compound, space group, system, theory, remark, result
magnesium difluoride (MgF2), "P4_2/mnm, no. 136", "decohesion between adjacent (101) planes, structure type: rutile, bulk interlayer distance at the cut: 1.00 Å, termination: F on each side", r²SCAN, on a k-mesh that may miss the band edges, calculated E_g with the two halves rigidly pulled apart by 1.05 Å 6.69 eV; calculated E_g with the two halves rigidly pulled apart by 1.4 Å 6.37 eV; calculated E_g with the two halves rigidly pulled apart by 1.9 Å 6.14 eV; calculated E_g with the two halves rigidly pulled apart by 2.6 Å 6.09 eV; calculated E_g with the two halves rigidly pulled apart by 3.6 Å 6.19 eV
amorphous InGaZnO4 (cooled at 3 K/ps), -, "O atom (bonded to 3 In and 1 Zn; 3.96 Å from the defect) at interstitial H (charge -1; as a hydroxyl; nearest metals Ga at 2.4 Å, In at 2.5 Å, In at 2.8 Å, In at 3.2 Å and Zn at 3.3 Å)", LAK on r2SCAN geometries, "such values missed their lab check; a learned potential made the glass; it may ionize in a larger cell; metals trap two of the electrons, and in HSE06 such forms are almost never as stable as charge +1; includes a lasting rearrangement of the glass", C_Q (e²qQ/h) of ¹⁷O 4.58 MHz
a shorted capacitor of tetragonal (P4mm) BaTiO3 (001) between Ir-ended IrAl(001) electrodes, -, "17 cation planes thick, ending in TiO2, CsCl-type IrAl strained to fit the film, abrupt single-domain model", RPBE on r2SCAN+rVV10 geometries, "the same calculation in r2SCAN+rVV10 missed its lab check; the electrode is strained by up to 6.2%; carriers spilled into the film in r2SCAN+rVV10, so barriers and fields reflect a pinned band edge, not the interface; includes any change in the interface's bonding", change in electron barrier height on polarisation reversal (pointing away from the electrode minus towards it) 0.46 eV
amorphous HfO2 with 6.7 OH per nm², -, "reaction O-[C4H12NSi]* + HfCp(OMe)3 → O-Hf(C5H5)(OMe)2* + [C4H12NSi]OMe (HfCp(OMe)3 = (cyclopentadienyl)trimethoxohafnium) at a full inhibitor layer of bis(dimethylamino)dimethylsilane (bound by SiMe2(NMe2)2 + H* → SiC4H12N* + C2H7N; 1.7 per nm²), less one molecule per cell,, 1.19 nm² cell", HSE06-D3(BJ)//r2SCAN+rVV10, not checked against measurements; one patch of a glass that a learned potential made, "transition-state level, with the zero of energy at the separated reactants 0.03 eV; transition-state energy relative to the adsorbed state 2.04 eV; adsorbed-product state energy with respect to the isolated reactants -0.27 eV; energy of the separated products relative to the separated reactants 0.73 eV"
"Zr-substituted Pca2₁ HfO2, 25% of cation sites", -, "cell and ions relaxed to zero stress, single Hf24Zr8O64 SQS cell, single-domain state, 1 along the long axis, 3 along P measured from the fluorite phase", r2SCAN+rVV10, -, frozen-ion piezoelectric stress coefficient e33 0.63 C/m²; ion-relaxation contribution to e33 -2.09 C/m²; C33 (clamped-ion) 447 GPa
an O vacancy holding one H in amorphous In-Ga oxide (In:Ga = 1:5), -, mean over 9 sites with 1 In + 2 Ga around the site, HSE06, a learned potential made the glass; not checked against measurements, "reaction energy per H for filling the vacancy from H2 gas (negative = favorable), charge state 0 when empty and +1 when filled, Fermi level at the CBM 0.07 eV"
"polar orthorhombic (Pca21) Hf0.5Zr0.5O2 with Al on 3.12% of the cation sites, Ga on 3.12% of the cation sites and compensating vacancies on 1.56% of the O sites", -, "stress-free, one quasi-random Hf15Zr15AlGaO63 cell, single domain, axis 1 the long one and 3 along the polarization as counted from fluorite", LDA, not checked against measurements, second-order elastic constant C11 358 GPa; second-order elastic constant C22 396 GPa; second-order elastic constant C33 395 GPa; second-order elastic constant C23 138 GPa; second-order elastic constant C13 115 GPa; second-order elastic constant C12 150 GPa
gas-phase ion-pair formation e⁻ + AlCl(OMe) → Al(OMe)⁺ + Cl⁻ + e⁻, -, -, B2GP-PLYP-D3(BJ)//ωB97X-D3(BJ), not checked against measurements, thermochemical threshold at 0 K 8.08 eV
"Al2O3 (amorphous, bare surface)", -, "surface Al atom (bonded to 3 O, and to O of the adsorbate; 0.6 Å below the adsorbate-free surface's top heavy atom) beside reacted H2O (split into OH (on Al) and H (on O)), surface coverage 0.90 nm⁻²", HSE06 ΔSCF on r2SCAN+rVV10 geometries, "one small patch, and a learned potential made the glass; its calibration, in a metal, may not carry over; other products may be lower", "Al 2p3/2 binding energy (referenced to the vacuum level of the adsorbate-free surface, calibrated to one measured line) 80.13 eV"
the aqueous cleavage of the Zr-O bond of Zr(OH)3-OZr(OH)3 (a cluster model of ZrO2) by HF2⁻ with NH4⁺, -, "3 further explicit waters, etchant at 1 mol/L, its parts already together, a path on which the metal first binds the new group", PBE0-D3(BJ)/SMD//B3LYP-D4, "this method missed its lab check; includes the metal's uptake of water; the metal may hold too few waters; forms with a further bridge, which can be much lower, were left out", "product-complex free energy at 25 °C, referenced to the free reactants -80.1 kJ/mol"
gas-phase insertion pathway from SiH3N(CH3)2 + SiCl2 to CH3N(CH3)SiH2SiHCl2, -, -, PBE0-D3(BJ)//ωB97X-D3(BJ), the same calculation in ωB97M-V missed its lab check on activation energies, ΔH‡(298 K) relative to separated reactants on the singlet surface 6.7 kJ/mol
gas-phase dissociative ionization e⁻ + Hf(NEtMe) → Hf + NEtMe⁺ (rearranged) + 2 e⁻, -, -, ωB97M-V//ωB97X-D3(BJ), not checked against measurements; an atom's spin-orbit lowering may be too small, thermochemical threshold at 0 K 9.02 eV